DFT results

Task: estimate the SevenNet-0 (machine-learned potential) result for ordered Cs$_{2.5}$K$_{0.5}$Sb in P$\bar{6}$m2, no. 187.
Answer: shear modulus (Hill average) 4.75 GPa, Young's modulus (Hill average) 12.33 GPa, elastic constant C11 18.87 GPa, elastic constant C12 9.23 GPa, elastic constant C13 5.39 GPa and elastic constant C33 15.28 GPa

Q: What does PET-OMat-S (machine-learned potential) give for intermetallic Co$_3$CuAl$_4$ in P2/m, no. 10?
A: The shear modulus (Hill average) is 76.44 GPa, the Young's modulus (Hill average) is 195.8 GPa, the Poisson's ratio (Hill average) is 0.281, the longitudinal speed of sound in a polycrystal is 6.513 km/s, the transverse speed of sound in a polycrystal is 3.595 km/s and the elastic Debye temperature is 517.8 K.

Task: estimate the PET-MAD-S 1.6 (machine-learned potential) result for ordered In$_{1.25}$Ga$_{0.25}$Al$_{0.5}$NAs in Pm, no. 6.
Answer: shear modulus (Hill average) 39.10 GPa, Young's modulus (Hill average) 102.1 GPa, Poisson's ratio (Hill average) 0.306, Vickers hardness (empirical estimate) 5.904 GPa, longitudinal speed of sound in a polycrystal 4.993 km/s and transverse speed of sound in a polycrystal 2.640 km/s

Task: estimate the PET-OMat-S (machine-learned potential) result for intermetallic Mo$_3$Ni$_5$ in Pmm2, no. 25.
Answer: shear modulus (Hill average) 66.24 GPa, Young's modulus (Hill average) 180.2 GPa, Poisson's ratio (Hill average) 0.360, longitudinal speed of sound in a polycrystal 5.638 km/s, transverse speed of sound in a polycrystal 2.634 km/s and elastic Debye temperature 379.1 K

Q: What does PET-OMat-S (machine-learned potential) give for intermetallic Fe$_7$Ni in Pmmm, no. 47?
A: The shear modulus (Hill average) is 71.24 GPa, the Young's modulus (Hill average) is 182.9 GPa, the Poisson's ratio (Hill average) is 0.284, the longitudinal speed of sound in a polycrystal is 5.397 km/s, the transverse speed of sound in a polycrystal is 2.965 km/s and the elastic Debye temperature is 435.7 K.

Task: estimate the rVV10 result for C$_{10}$H$_8$BF$_2$N$_2$ in P$\bar{1}$, no. 2.
Answer: shear modulus (Hill average) 4.44 GPa, Young's modulus (Hill average) 12.15 GPa and Poisson's ratio (Hill average) 0.368

Q: What does PET-OMAD-S (machine-learned potential) give for LuVN2 in P63/mmc (on the lattice of LuNbN2)?
A: The shear modulus (Hill average) is 128.8 GPa, the Young's modulus (Hill average) is 303.7 GPa, the elastic constant C11 is 354.6 GPa, the elastic constant C12 is 73.57 GPa, the elastic constant C13 is 41.46 GPa and the elastic constant C33 is 398.2 GPa.

Q: What does MACE-MPA-0 (machine-learned potential) give for SrMgSb in I4/mmm?
A: The shear modulus (Hill average) is 22.24 GPa, the Young's modulus (Hill average) is 56.13 GPa, the elastic constant C11 is 64.18 GPa, the elastic constant C12 is 32.68 GPa, the elastic constant C13 is 19.72 GPa and the elastic constant C33 is 80.73 GPa.

Q: What does DFT-LDA give for zirconium sulfide (ZrS$_2$) in R$\bar{3}$m, no. 166?
A: The shear modulus (Hill average) is 20.06 GPa, the Young's modulus (Hill average) is 51.97 GPa, the elastic constant C11 is 145.3 GPa, the elastic constant C12 is 31.05 GPa and the elastic constant C13 is 14.65 GPa.

Task: estimate the MACE-MPA-0 (machine-learned potential) result for intermetallic PtPd$_5$ in P$\bar{6}$2m, no. 189.
Answer: shear modulus (Hill average) 47.32 GPa, Young's modulus (Hill average) 129.1 GPa, elastic constant C11 224.8 GPa, elastic constant C12 142.1 GPa, elastic constant C13 103.6 GPa and elastic constant C33 272.5 GPa

Task: estimate the PET-OMAD-S+D3(BJ) (machine-learned potential) result for In$_7$As$_5$Sb$_2$ in R3m, no. 160.
Answer: shear modulus (Hill average) 22.65 GPa, Young's modulus (Hill average) 59.72 GPa, elastic constant C11 88.71 GPa, elastic constant C12 38.84 GPa, elastic constant C13 34.93 GPa and elastic constant C33 98.99 GPa

Q: What does EAM (force field) give for intermetallic CoPd$_2$Ni$_9$ in I4/mmm, no. 139 (ordered I4/mmm structure with 67% unlike-atom pairs)?
A: The shear modulus (Hill average) is 68.71 GPa, the Young's modulus (Hill average) is 181.6 GPa, the highest zone-centre vibration of the computed cell is 304.1 cm⁻¹, the energy relative to the P4/mmm order is 4.316 meV/atom, the Poisson's ratio (Hill average) is 0.321 and the longitudinal speed of sound in a polycrystal is 5.245 km/s.

Task: estimate the PET-MAD-S 1.6 (machine-learned potential) result for zirconium copper telluride (Zr$_6$CuTe$_2$) in P$\bar{6}$2m, no. 189.
Answer: shear modulus (Hill average) 57.49 GPa, Young's modulus (Hill average) 147.4 GPa, elastic constant C11 184.6 GPa, elastic constant C12 71.34 GPa, elastic constant C13 82.56 GPa and elastic constant C33 174.5 GPa

Task: estimate the PET-MAD-S 1.6 (machine-learned potential) result for intermetallic RhZn$_2$Ga in P2$_1$/m, no. 11.
Answer: shear modulus (Hill average) 52.58 GPa, Young's modulus (Hill average) 138.1 GPa, Poisson's ratio (Hill average) 0.314, longitudinal speed of sound in a polycrystal 4.633 km/s, transverse speed of sound in a polycrystal 2.415 km/s and elastic Debye temperature 334.0 K

Task: estimate the PET-OMat-S (machine-learned potential) result for MoCu3Te4 in P-43m.
Answer: shear modulus (Hill average) 18.11 GPa, Young's modulus (Hill average) 44.41 GPa, elastic constant C11 49.01 GPa, elastic constant C12 16.02 GPa, elastic constant C44 19.27 GPa and Poisson's ratio (Hill average) 0.226

Q: What does MACE-MPA-0 (machine-learned potential) give for intermetallic NiPdTi$_2$ in Pm, no. 6 (remark: doubtful)?
A: The shear modulus (Hill average) is 26.89 GPa, the Young's modulus (Hill average) is 75.76 GPa, the Poisson's ratio (Hill average) is 0.409, the longitudinal speed of sound in a polycrystal is 4.843 km/s, the transverse speed of sound in a polycrystal is 1.904 km/s and the elastic Debye temperature is 262.9 K.

Q: What does MACE-MPA-0 (machine-learned potential) give for Ti$_2$V$_2$CN$_3$ in Cmmm, no. 65?
A: The shear modulus (Hill average) is 149.4 GPa, the Young's modulus (Hill average) is 380.1 GPa, the Poisson's ratio (Hill average) is 0.273, the longitudinal speed of sound in a polycrystal is 9.140 km/s, the transverse speed of sound in a polycrystal is 5.111 km/s and the elastic Debye temperature is 810.3 K.

Q: What does PET-OMAD-S (machine-learned potential) give for B$_5$AlN$_4$P$_2$ in R3, no. 146?
A: The shear modulus (Hill average) is 133.0 GPa, the Young's modulus (Hill average) is 315.4 GPa, the elastic constant C11 is 519.5 GPa, the elastic constant C12 is 126.8 GPa, the elastic constant C13 is 69.16 GPa and the elastic constant C33 is 170.6 GPa.

Task: estimate the EAM (force field) result for intermetallic Ta$_2$Ni$_7$ in C2/m, no. 12.
Answer: shear modulus (Hill average) 53.38 GPa, Young's modulus (Hill average) 144.6 GPa, Poisson's ratio (Hill average) 0.355, longitudinal speed of sound in a polycrystal 4.456 km/s, transverse speed of sound in a polycrystal 2.114 km/s and elastic Debye temperature 309.8 K

Q: What does MACE-MPA-0 (machine-learned potential) give for Zr6C3N2 in C2/m?
A: The shear modulus (Hill average) is 133.2 GPa, the Young's modulus (Hill average) is 327.0 GPa, the Poisson's ratio (Hill average) is 0.227, the longitudinal speed of sound in a polycrystal is 7.546 km/s, the transverse speed of sound in a polycrystal is 4.483 km/s and the elastic Debye temperature is 614.3 K.

Task: estimate the rVV10 result for Ar in Fm$\bar{3}$m, no. 225 (pressure: 4 GPa).
Answer: shear modulus (Hill average) 10.00 GPa, Young's modulus (Hill average) 26.65 GPa, elastic constant C11 33.41 GPa, elastic constant C12 23.11 GPa and elastic constant C44 15.55 GPa
When Ar (solid, Fm-3m) at ambient pressure is measured, the shear modulus is 1 GPa (76.8 K, Hill average of single-crystal elastic constants) and the Young's modulus is 3.5 GPa (0 K).

Task: estimate the PET-OMat-S (machine-learned potential) result for CGeSi$_3$ in Imm2, no. 44.
Answer: shear modulus (Hill average) 74.56 GPa, Young's modulus (Hill average) 181.6 GPa, Poisson's ratio (Hill average) 0.218, Vickers hardness (empirical estimate) 11.26 GPa, longitudinal speed of sound in a polycrystal 7.721 km/s and transverse speed of sound in a polycrystal 4.637 km/s

Q: What does r2SCAN meta-GGA give for barium palladium sulfide (Ba$_2$PdS) in R$\bar{3}$m, no. 166 (using the Ba$_2$PdSe cell parameters)?
A: The shear modulus (Hill average) is 18.01 GPa, the Young's modulus (Hill average) is 44.77 GPa, the elastic constant C11 is 51.61 GPa, the elastic constant C12 is 15.77 GPa and the elastic constant C13 is 18.62 GPa.

Q: What does PET-OMat-S (machine-learned potential) give for chromium hafnium carbide (Cr$_2$Hf$_2$C$_3$) in R3m, no. 160?
A: The shear modulus (Hill average) is 75.94 GPa, the Young's modulus (Hill average) is 202.0 GPa, the elastic constant C11 is 324.0 GPa, the elastic constant C12 is 121.3 GPa, the elastic constant C13 is 150.0 GPa and the elastic constant C33 is 294.8 GPa.